Compound  Symmetry  Case  Functional  Remark  Valence band maximum below the vacuum level [eV]
ordered Mg0.25Cd0.25Zn0.5O  I-4m2  (100)-oriented surface, 4.4 Å slab  r2SCAN+D3(BJ)  -  4.8
KHg2AlS4  I222  (100) surface, 12.8 Å film  DFT-HSE06  -  6.7
ordered In0.625Ga0.375Te0.25Se0.75  Cm  sheet, number of layers: 2  HSE12s+SOC  doubtful  5.9
LiYS2  I4_1/amd  (101)-oriented surface, 9.7 Å slab  DFT-PBEsol  -  5.9
YbOBr (ytterbium oxybromide)  P4/nmm  sheet, number of layers: 2  sX-LDA  4f levels left out  8.1
Pb3Sn2S4Se  I4mm  (110) surface, 11.7 Å film  HISS  -  4.3
ordered Mg0.5Cd0.25Zn0.25O  Cm  (010)-oriented surface, 8.3 Å slab  DFT-r2SCAN  -  5.7
B2NP  Pmn21  (100) surface, 10.0 Å film  DFT-PBEsol  -  5.4